Calculated properties

At the PBE0-D3(BJ)//ωB97X-D3(BJ) level, the gas-phase dissociative electron attachment e⁻ + CuS → Cu + S⁻ (remark: not checked against measurements) shows a thermochemical threshold energy at 0 K of 0.81 eV.

According to r2SCAN on r2SCAN+rVV10 geometries, a surface Si atom (bonded to 3 Si, and to O of the adsorbate; 1.5 Å below the adsorbate-free surface's top heavy atom) beside reacted acetone (turned into C3H7O (with H from the slab, on Si)) on (OH + H)/Si(100)-(2×1) (one pair per dimer, all OH on one side of the row) (coverage 0.85 per nm²) (remark: other products may be lower) has a Bader charge of Si (ground state) of 0.96 e and a Bader charge of Si (with the core hole, counting its charge) of -0.23 e.

According to scalar-relativistic r2SCAN, an isolated system of one neutral cadmium atom and one neutral tungsten atom (lowest electronic state found, head-on collision, by centre-of-mass energy) (remark: not checked against measurements) has a distance of closest approach (at 300 eV) of 0.972 Å, a distance of closest approach (at 1000 eV) of 0.734 Å and a distance of closest approach (at 3000 eV) of 0.540 Å.

At the optB88-vdW//rev-vdW-DF2 level, the reaction HCOOH* → HCO* + OH* on Ru(0001) precovered with 1.9 (Cp) per nm² (1.59 nm² cell) (remark: the same calculation in rev-vdW-DF2 missed its lab check on clean surfaces' barriers; a reactant or product has no intact minimum; the clean surface's cell may differ in width) shows an energy of the transition state less that on the clean surface, both relative to the gas of -0.13 eV.

According to DFT-HSE06, a Lu_Hf center in HfO₂ (space group Pca2₁) (net spin 2 μB at charge +1 and 1 μB at charge 0) (remark: the same atoms are lower as another defect) has a mass-weighted displacement ΔQ between the charge states (+1/0) of 3.27 amu^½ Å and a largest displacement of an atom between the charge states (+1/0) of 0.18 Å.

At the LC-ωPBE-D3(BJ)/SMD//B3LYP-D4 level, the aqueous cleavage of the Si-Si bond of Si(SiH3)2(OH)-SiH3 (a cluster model of silicon) by HF (2 further explicit waters, etchant at 1 mol/L, an alternative to the lowest path found, associative path) (remark: this method missed its lab check) shows a Gibbs energy barrier at 25 °C (largest rise from the reactants or any minimum reached first) of 126.4 kJ/mol.

According to RPBE + defect scattering theory, an Ag_Co center in CoSi₂ (space group Fm3̄m) (remark: not checked against measurements) has a residual resistivity in the dilute limit of 5.43 μΩ cm per at.%.

At the B2GP-PLYP-D3(BJ)//ωB97X-D3(BJ) level, dissociative ionization of gaseous NS by electron impact to form N⁺ + S + 2 e⁻ (remark: not checked against measurements) shows a thermochemical threshold energy at 0 K of 19.16 eV.

According to PBE0-D3(BJ)//ωB97X-D3(BJ), the gas-phase dissociation GaMe2(SMe) → GaMe(SMe) + CH3 (remark: not checked against measurements) has a bond dissociation energy at 0 K of 3.07 eV.

At the DFT-r2SCAN level, an O vacancy holding one H (charge 0; with one electron trapped on metals) in amorphous In-Ga-Zn oxide (In:Ga:Zn = 1:3:6) (remark: not checked against measurements; a learned potential made the glass; such forms are almost never the stable ones; some sites may ionize in a larger cell) shows a standard deviation of the whole ESR pattern from In, Ga and H hyperfine splittings (mean over 14 sites) of 55.0 mT, a standard deviation of the whole ESR pattern from In, Ga and H hyperfine splittings (lowest of 14 sites) of 3.5 mT, a standard deviation of the whole ESR pattern from In, Ga and H hyperfine splittings (highest of 14 sites) of 104.7 mT and a scatter (1σ) of the standard deviation of the whole ESR pattern from In, Ga and H hyperfine splittings (over 14 sites) of 36.8 mT.

At the rev-vdW-DF2 level, the reaction CH3CH2OH* → CH3CHOH* + H* on Ir(111) precovered with 11.6 F per nm² (1.03 nm² cell) (remark: this method missed its lab check on clean surfaces' barriers) shows an activation barrier from the adsorbed reactant of 0.71 eV, a reverse activation barrier from the separately adsorbed products of 0.78 eV and an energy of the transition state less that on the clean surface, both relative to the gas of -1.32 eV.

At the PBEsol ΔSCF on r2SCAN geometries level, a Hᵢ center in 4H-SiC (4H polytype, charge +1, atom: C with 1 H at 1.11 Å and 4 Si at 1.94 to 2.01 Å, 1.1 Å from the defect) (remark: such values missed their lab check; it made C-H's shift too negative) shows a core-level C 1s binding-energy shift (relative to the same site in the perfect crystal) of 1.52 eV and a core-level C 1s binding-energy shift (relative to the mean over C's sites in the perfect crystal) of 1.50 eV.